First-principles data

r2SCAN on r2SCAN+rVV10 geometries run on a free-standing (-101) film of 8 cation layers cut from monoclinic (P21/c) Hf0.5Zr0.5O2, Hf and Zr in alternate planes, with 1 H2O taken up on each face per 35 Å² cell (remark: not checked against measurements; sensitive to the arrangement of H) finished: magnitude of the vacuum-level step across the film = 0.00 eV
LDA on r2SCAN+rVV10 geometries run on vacuum-separated HfO2 (100) slab containing 8 cation planes and constructed from the tetragonal structure (space group P42/nmc), reference cell for hkl: 3.6 × 3.6 × 5.2 Å, adsorbate loading per face: 3 H2O per 37 Å² (remark: not checked against measurements; it may have no barrier to the lower form; some molecules are loosely bound and turn easily; sensitive to the arrangement of H; only metastable) finished: magnitude of the vacuum-level step across the film = 0.01 eV
r2SCAN on r2SCAN+rVV10 geometries run on free-standing brookite TiO2 nanosheet with (001) faces and 6 cation layers, reference cell for hkl: 9.2 × 5.4 × 5.1 Å, adsorbate loading per face: 2 NH3 per 50 Å² (remark: not checked against measurements; sensitive to the arrangement of H) finished: magnitude of the vacuum-level step across the film = 0.01 eV
r2SCAN+rVV10 run on unsupported 2-cation-layer (010) slab cleaved from ferroelectric o-ZrO2 (Pca21), polar axis ∥ c, double-sided H2O adsorption at 2 per 27 Å² per face (remark: not checked against measurements; sensitive to the arrangement of H) finished: magnitude of the vacuum-level step across the film = 0.00 eV
LDA on r2SCAN+rVV10 geometries run on isolated slab of 6 cation layers cleaved from bulk Fm-3m fluorite CeO2 parallel to (100), 4 H2O adsorbed on each surface per 29 Å² cell (remark: not checked against measurements; some molecules are loosely bound and turn easily; sensitive to the arrangement of H) finished: magnitude of the vacuum-level step across the film = 0.00 eV
r2SCAN+rVV10 run on (11-20)-cut slab of B4 (wurtzite, P63mc) ZnO with 10 cationic layers and vacuum on both sides, 4 H2O adsorbed on each surface per 29 Å² cell (remark: not checked against measurements; some molecules are loosely bound and turn easily; sensitive to the arrangement of H) finished: magnitude of the vacuum-level step across the film = 0.00 eV, ionisation energy change ΔIE from the bare film (bulk band-edge reference, two-face average) = 0.14 eV
r2SCAN+rVV10 run on freestanding Ga2O3 membrane with (001) faces and 6 cation layers, taken from the β polymorph (C2/m), indexed on a 12.2 × 3.0 × 5.8 Å cell, 2×1 cell, with 2 × (O replaced by NH) on each face per 37 Å² cell (remark: not checked against measurements; sensitive to the arrangement of H) finished: magnitude of the vacuum-level step across the film = 0.00 eV, ionisation energy change ΔIE from the bare film (bulk band-edge reference, two-face average) = -2.32 eV
LDA on r2SCAN+rVV10 geometries run on free-standing (100) film of 6 cation layers cut from body-centred tetragonal (P42/mnm) GaN, 2×1 slab with H2O adsorbed on both sides, 2 per 35 Å² on each, indexed to a 5.5 × 5.5 × 3.2 Å cell (remark: not checked against measurements; sensitive to the arrangement of H) finished: magnitude of the vacuum-level step across the film = 0.01 eV